Simulation summary

Task: estimate the r2SCAN+rVV10 result for Sn_5 on bare Ge(100)-p(2×2) with tilted (buckled) dimers (lowest heaped or upright form).
Answer: minimum Sn-Sn interatomic distance in the cluster 2.87 angstrom, d_min to surface Ge 2.68 angstrom, Σq_Bader over the cluster atoms 0.74 e, net spin magnetization of the cluster by Hirshfeld partitioning 0.0 Bohr magnetons and cluster–support adhesion energy, E_adh (gas-phase cluster fixed in the adsorbed geometry as reference, positive for binding) 6.38 eV

Q: What does optB88-vdW//rev-vdW-DF2 give for CH2CCH2* dissociation to CH2CCH* and H* on Mo/Si-terminated t-MoSi2(110) (remark: not checked against measurements)?
A: The energy change of the surface reaction, each species adsorbed on its own is 0.12 eV.

Q: What does RPBE give for niobium(III) nitride (NbN) [Fm-3m] (in tension along [221], other stresses relaxed) (remark: the same calculation in r2SCAN missed its lab check; in r2SCAN the structure is unstable, or nearly so, even before it's strained; the functionals may not fail in the same way; earlier instabilities weren't tested)?
A: The ideal tensile strength (first maximum of the true stress) is 13.6 GPa.

Q: What does transition-state theory on r2SCAN+rVV10 give for the reaction Na-O + NH3 → Na-NH2 + H-O of one molecule with one Na-O bond in Na2Si2O5 in the amorphous state (at one 2.27 Å bond picked for a low transition state, with the attacked Na bonded to 4 O, and the leaving O to 1 Si and 3 Na at angles of 88°, 120° and 139° to the bond) (remark: not checked against measurements; a learned potential made the glass; other bonds change too; may be several orders of magnitude too high; the search is unsure in glasses with a metal; rough, as the saddle's unstable mode wasn't resolved; a higher saddle may lie on the way; no tunnelling or back reaction)?
A: The base-10 logarithm of the unimolecular rate constant in s⁻¹ for reaction of the pre-reactive complex at 25 °C is -6.5.